{"formula": "Cu3V2F12·12H2O", "sg": "P-1", "xc": "r²SCAN+U", "net magnetization [μ_B/atom]": 0.02}
{"formula": "Sc3Zn2Al3", "sg": "Cmcm", "xc": "r2SCAN", "net magnetization [μ_B/atom]": 0.10}
{"formula": "In4AuPdEu2", "sg": "Amm2", "xc": "r2SCAN", "net magnetization [μ_B/atom]": 1.79}
{"formula": "Bi2PdSc6", "sg": "P-62m", "xc": "r2SCAN", "net magnetization [μ_B/atom]": 0.50}